Computed values

Q: What does DFT-PBEsol give for Ge15C [P1]?
A: The electronic DOS in a window of about ±0.4 eV centered on the Fermi energy is 0.088 states/eV per atom.

Q: What does SevenNet-l3i5 (machine-learned potential) give for a neutral vacancy on the O sublattice (V<sub>O</sub>) (next to 1 Hf and 2 Nb) in monoclinic hafnium niobium titanium oxide (HfNb<sub>2</sub>TiO<sub>8</sub>) [C2] (36 atoms per supercell, pure elements as reference) (remark: doubtful: this method may have relaxed the cell to another structure than the given one)?
A: The formation energy E<sub>f</sub> is 5.07 eV.

Q: What does DFT (LDA) give for a Ti-for-vanadium substitution (Ti<sub>V</sub>) in rhombohedral Ta<sub>2</sub>V<sub>3</sub>Co intermetallic [R-3m] (1 in every 12 substituted) (remark: doubtful: it includes the strain energy of another functional's geometry)?
A: The substitutional energy is 0.15 eV.

Task: estimate the TM result for the (100) surface of TiPt5 [Cmmm] (9.7 Å film) (remark: doubtful: it includes the strain energy of another functional's geometry).
Answer: γ<sub>surf</sub> 2.67 J/m²

Task: estimate the vdW-DF-cx result for the (100) face of tetragonal TaCo<sub>2</sub>Ni intermetallic [I-4m2] (9.0 Å thick layer).
Answer: electronic DOS in a window of about ±0.2 eV centered on the Fermi energy 1.252 states/eV per atom, spin polarisation in the vicinity of the Fermi level -36.38 % and maximum local spin moment 1.403 μ_B

Q: What does DFT-HSE06 give for the (100) face of tetragonal W<sub>2</sub>CoPt intermetallic [I4/mmm] (3.8 Å thick layer) (remark: doubtful: it includes the strain energy of another functional's geometry)?
A: The γ<sub>surf</sub> is 3.03 J/m².

Task: estimate the PET-MAD-S 1.6 (machine-learned potential) result for the (10-11) surface of Ta6Ru7 [R-3m] (8.7 Å film).
Answer: γ<sub>surf</sub> 2.91 J/m²

Task: estimate the DFT-HSE06 result for the (110) face of cubic Y<sub>2</sub>NiZn intermetallic [Fm-3m] (9.7 Å thick layer).
Answer: computed E<sub>g</sub> 0.00 eV

Q: What does PET-OMAD-S (machine-learned potential) give for tetragonal Cd<sub>4</sub>SnGe<sub>3</sub>As<sub>8</sub> [I-4m2]?
A: The atomic volume is 25.9 Å^3/atom.

Q: What does DFT-PBEsol give for a W-for-Cu substitution (W<sub>Cu</sub>) in hexagonal delafossite YCuO<sub>2</sub> (1 in every 8 substituted)?
A: The computed widest DOS gap near the Fermi level E<sub>F</sub> is 0.311 eV and the computed E<sub>LUMO</sub> − E<sub>HOMO</sub> is 0.000 eV.
In experiments on undoped YCuO2 (phase not stated), the optical gap is 3.5 eV.

Task: estimate the MACE-MPA-0 (machine-learned potential) result for the (110) face of cubic ScHfRhCo intermetallic [F-43m] (4.5 Å thick layer).
Answer: γ<sub>surf</sub> 1.48 J/m²

Task: estimate the SevenNet-0 (machine-learned potential) result for a neutral vacancy on the Zr sublattice (V<sub>Zr</sub>) in L12 zirconium trialuminide [Pm-3m] (32-atom supercell, Al-rich conditions).
Answer: formation energy E<sub>f</sub> 0.53 eV

Task: estimate the DFT-r2SCAN result for a Ni-for-Ge substitution (Ni<sub>Ge</sub>) (site 1 of 3) in orthorhombic lanthanum zinc aluminum germanide (La<sub>2</sub>Zn<sub>3</sub>AlGe<sub>4</sub>) [C222] (1 in every 12 substituted).
Answer: cell parameter a 6.251 angstrom, b-axis lattice constant 6.242 angstrom, lattice constant c 10.14 angstrom, mean distance between the dopant and its 4 nearest neighbours 2.434 angstrom and relative change in mean atomic volume -2.235 %

Task: estimate the DFT-PBEsol result for Hg4Si3GeS4 [Cm].
Answer: average bond length from Si to its 3 closest atoms 2.329 angstrom

Task: estimate the DFT-r2SCAN result for a Fe-for-Co substitution (Fe<sub>Co</sub>) (3-fold site) in orthorhombic Co<sub>5</sub>B<sub>2</sub>Si [Fmmm] (1 in every 20 substituted).
Answer: substitutional energy 0.15 eV

Task: estimate the r²SCAN+rVV10 result for monoclinic Ba<sub>2</sub>Mn<sub>2</sub>As<sub>2</sub>O [C2/m].
Answer: maximum local spin moment 3.817 μ_B